Task: estimate the r2SCAN+rVV10 result for polar orthorhombic (Pca21) Hf0.5Zr0.5O2 with Y on 12.5% of the cation sites, Ti on 6.25% of the cation sites and compensating vacancies on 3.12% of the O sites (stress-free, one quasi-random Hf13Zr13Y4Ti2O62 cell, uniform polarization reversal through the tetragonal structure) (remark: not checked against measurements; the reversed state isn't stable).
Answer: energy barrier to attain the tetragonal phase 30.2 meV per formula unit

Task: estimate the PBEsol + Landauer transport result for the fcc Cu Σ7(321)[$\bar{1}$11] symmetric tilt GB with Cl solute (substituting for Cu, 1.05 solute atoms per nm²) (remark: the same calculation in r2SCAN missed its lab check on pure metals' clean boundaries; may not be converged).
Answer: ΔRA relative to the clean boundary 0.144 fΩ m², area-specific resistance 0.300 fΩ m², mean electron reflectance 25.6 % and Landauer conductance divided by cross-sectional area 0.8528 ×10¹⁵ S/m²